First-principles data

Formula; Space group; System; Functional; Volume [Å³ per atom]
tetragonal Ca2AgAu4Sb3; P-4m2, no. 115; -; HSE06 hybrid DFT; 24
tetragonal BaTiN2; I-42d, no. 122; -; r2SCAN+D3(BJ)-ATM; 17
monoclinic In3AlAsSb3; Pm, no. 6; -; MACE-MPA-0 (machine-learned potential); 33
W6GeSi; Pm-3; -; r2SCAN meta-GGA; 15
quaternary Heusler MnCoNiSn; -; +1% biaxial strain in the (001) plane; r2SCAN meta-GGA; 14
tetragonal ScAlN2; P4/mmm, no. 123; -1.2% biaxial strain in the (001) plane; HSE06 hybrid DFT; 10
trigonal TiMo3S2Se6; P3m1, no. 156; -1.5% biaxial strain in the (0001) plane; r2SCAN+D3(BJ); 20
tetragonal HfRu2B2; I4/mmm, no. 139; at 8 GPa; DFT-LDA; 11